When Ce3La3MgSn in P-4m2, #115 (+3% biaxial strain parallel to (110), zero out-of-plane strain) is calculated with DFT-PBEsol, the mean distance to the nearest neighbour is 3.440 Å, the shortest distance from Ce to its first shell of neighbours is 3.440 Å and the longest distance from Ce to its first shell of neighbours is 3.543 Å.
We ran DFT-PBEsol on Co4NbRh in F-43m, #216 (spin arrangement: tetrahedral) and found that its mean distance to the nearest neighbour is 2.456 Å.
When BiLa2O4Te2Y in Amm2, #38 (ε = -3% along [010], all other strain components zero) is calculated with DFT (r2SCAN), the mean distance to the nearest neighbour is 2.514 Å, the shortest distance from O to its first shell of neighbours is 2.250 Å and the longest distance from O to its first shell of neighbours is 2.372 Å.
When Al10CuIr in Pmmm, #47 (sheared by +2.25% between the [010] and [001] axes) is calculated with DFT (r2SCAN), the mean distance to the nearest neighbour is 2.683 Å, the shortest distance from Cu to its first shell of neighbours is 2.573 Å and the longest distance from Cu to its first shell of neighbours is 2.843 Å.
We ran DFT (r2SCAN) on Mn6AlGa in P-4m2 (on the lattice of V6AlGa) and found that its mean distance to the nearest neighbour is 2.456 Å and its mean distance from the Mn site to its first shell of neighbours is 2.771 Å.
When GeLi8 in I4/mmm, #139 is calculated with DFT-PBEsol (remark: doubtful), the mean distance to the nearest neighbour is 2.637 Å.
When Ag3Pt5 in Amm2, #38 (+1% biaxial strain parallel to (001), zero out-of-plane strain) is calculated with DFT (r2SCAN), the mean distance to the nearest neighbour is 2.759 Å, the shortest distance from Ag to its first shell of neighbours is 2.726 Å and the longest distance from Ag to its first shell of neighbours is 2.953 Å.
We ran DFT (r2SCAN) on AlNbRu2 in P4/mmm, #123 (-1.5% biaxial strain parallel to (100), zero out-of-plane strain) and found that its mean distance to the nearest neighbour is 2.629 Å, its shortest distance from Al to its first shell of neighbours is 2.618 Å and its longest distance from Al to its first shell of neighbours is 2.618 Å.
We ran DFT (r2SCAN) on Al2CoCu2Nb in Pmma, #51 (in the NbRu2CoAl2 lattice) and found that its mean distance to the nearest neighbour is 2.518 Å and its mean distance from the Cu site to its 14 nearest neighbours is 2.824 Å.
We ran DFT (r2SCAN) on Hg2SbZr in I-4m2, #119 (-2.4% biaxial strain parallel to (001), zero out-of-plane strain) and found that its mean distance to the nearest neighbour is 2.972 Å, its shortest distance from Sb to its first shell of neighbours is 2.972 Å and its longest distance from Sb to its first shell of neighbours is 3.204 Å.
We ran DFT-PBEsol on Cu8W in I4/mmm, #139 (in the WIr8 lattice) and found that its mean distance to the nearest neighbour is 2.677 Å and its mean distance from the Cu site to its 12 nearest neighbours is 2.721 Å.
We ran rev-vdW-DF2 on BaI4V in P2/m, #10 (120° spiral magnetic order) and found that its mean distance to the nearest neighbour is 2.975 Å.
When CaCu4LaMg4 in P-1, #2 (in the CaScMg4Cu4 lattice) is calculated with DFT-PBEsol, the mean distance to the nearest neighbour is 2.598 Å and the mean distance from the La site to its 6 nearest neighbours is 2.917 Å.
We ran DFT (r2SCAN) on Cr6PSn in Pm-3, #200 (remark: doubtful) and found that its mean distance to the nearest neighbour is 2.139 Å and its mean distance from the Sn site to its 12 nearest neighbours is 2.659 Å.
When GaO4V in P1, #1 (in the GaNbO4 lattice) is calculated with DFT-PBEsol, the mean distance to the nearest neighbour is 1.763 Å and the mean distance from the V site to its first shell of neighbours is 1.978 Å.
When Sc3AlO in Pm-3m (+3% biaxial strain in the (111) plane, other dimensions held) is calculated with DFT (r2SCAN), the mean distance to the nearest neighbour is 2.413 Å, the shortest distance from O to its first shell of neighbours is 2.234 Å and the longest distance from O to its first shell of neighbours is 2.234 Å.